Calculated properties

Within r²SCAN, Hf3Fe2Pd [P4/mmm] is found to have an interband contribution to ε2 at 0.5 eV of 34, an interband contribution to ε2 at 0.75 eV of 23, an interband contribution to ε2 at 1 eV of 24, an interband contribution to ε2 at 1.25 eV of 23, an interband contribution to ε2 at 1.5 eV of 23 and an interband contribution to ε2 at 2 eV of 16.

NbW5Mo2 [I4/mmm] was studied in r²SCAN, where its density of states at the Fermi level equals 0.42 per eV per atom.

Within r²SCAN, MgPdCm2O6 [P21/c] is found to have a ΔE_hull of 0.0 meV per atom, an atomisation energy per atom of 5.62 eV atom⁻¹, a mass density of 9.99 g/cc, a M_tot of 0.00 μB per formula unit and a formation enthalpy with spin-orbit coupling of -2.566 eV atom⁻¹.

Within r²SCAN, Rb2BiF5 [Pnma] is found to have a 2p orbital population per F atom (occupied states) of 5.7 and an occupied F 2p band center relative to the valence band maximum of -2.44 eV.

Mg2Zr [C2/m] was studied in r²SCAN, where its interband contribution to ε2 at 3 eV equals 16 and its interband contribution to ε2 at 5 eV equals 3.8.

Within r²SCAN, CuAuGa2O4 [P-6m2] is found to have a ∂Eg/∂p of 12.2 meV/GPa, a computed change in band gap per unit volumetric strain of -2.08 eV, a computed hydrostatic deformation potential of the lowest direct gap (dE/d ln V) of -5.56 eV and a K of 171 GPa.

Cu (copper) [R-3m] was studied in r²SCAN, where its average QTAIM charge of Cu equals 0.00 e.

Within r²SCAN, GdVOSe2 [C2/m] is found to have a V–O nearest-neighbor distance of 2.00 Å, a Gd–O nearest-neighbor distance of 2.30 Å and a V–Se nearest-neighbor distance of 2.54 Å.

Within r²SCAN, Mn2Fe2Ni2GaAl [P-4m2] is found to have a local magnetic moment on Al of -0.04 μ_B.

Within r²SCAN, Mg2Zr4CN [P-3m1] is found to have an enthalpy of formation of -0.75 eV atom⁻¹.

C16H12Cl2O2 [P-1] was studied in r²SCAN, where its Eg (r2SCAN, no SOC) equals 2.75 eV.

Within r²SCAN, ZnPdF6 [R-3] is found to have an average QTAIM charge of Zn of 1.59 e, an average QTAIM charge of Pd of 1.93 e and an average QTAIM charge of F of -0.59 e.